Formula	Case	Theory	Remark	Log10 of the rate per bond in s⁻¹ (in equilibrium with the gas at 1 bar, 25 °C)
vitreous Hf₂Si₂O₅N₂	reaction Si-O + H2 → Si-H + H-O of one molecule with one Si-O bond, one 1.61 Å bond selected for a low-lying TS, attacked Si [3 O, 1 N], leaving O [1 Si, 1 Hf], angle 97° to the bond	transition-state theory on r²SCAN+rVV10	not checked against measurements; a learned potential made the glass; other bonds change too; may be several orders of magnitude too high; the search is unsure in glasses with a metal; the attacked bond doesn't fully break; a higher saddle may lie on the way; no tunnelling or back reaction	-15.8